Ru_Cu substitutional defect at the Σ5(210)[001] STGB in fcc Cu, one Ru atom per 0.14 nm² of boundary, pulled along its normal at 0 K with the lateral lattice held, 30-site bicrystal 3.6 Å across at its narrowest with boundaries 12 Å apart by PBEsol (remark: not checked against measurements; too small to tell from the scatter between runs) -> gain in theoretical tensile strength over the clean boundary (negative if weakened) 9.2 %